First-principles data

crystal & functional & remark & gate dielectric optical permittivity ε_opt \\
\hline
amorphous Si0.5Sr0.5O1.09N0.27 on a GaN substrate & r2SCAN meta-GGA & a learned potential made the glass & 2.872 \\